According to MACE-MPA-0 (machine-learned potential), monoclinic Sb4PO4I (C2/m, #12) has a bulk modulus B of 29 GPa.
At the EAM (force field) level, orthorhombic CuPt2Co (Pmmm, #47) shows a bulk modulus B of 215 GPa.
According to SevenNet-0 (machine-learned potential), L12 YPt3 (Pm-3m) has a bulk modulus B of 170 GPa.
At the PBEsol level, zinc-blende HgSe (F-43m) shows a bulk modulus B of 52 GPa. Measurements on HgSe (F-43m) find a bulk modulus of 50 GPa (zincblende).
According to LDA, CuPt-ordered Ga0.5Al0.5As (R3m, #160) has a bulk modulus B of 68 GPa.
According to r²SCAN+D3(BJ), 1T-HfTe2 (P-3m1) has a bulk modulus B of 26 GPa.
According to PBEsol, SiGe (Pmma) has a bulk modulus B of 81 GPa.
At the r2SCAN level, WS3 (Pm-3m) shows a bulk modulus B of 103 GPa.
At the EAM (force field) level, rhombohedral Ni3Co3Fe2 (R-3m, #166) shows a bulk modulus B of 152 GPa.
According to PET-OMat-S (machine-learned potential), orthorhombic In4Ta3Zr3 (Amm2, #38) has a bulk modulus B of 117 GPa.
At the PBEsol level, tetragonal ScSbO4 (I4_1/amd, #141) shows a bulk modulus B of 149 GPa.
According to PET-MAD-S 1.6 (machine-learned potential), SnCdSeTe (P4/mmm) has a bulk modulus B of 51 GPa.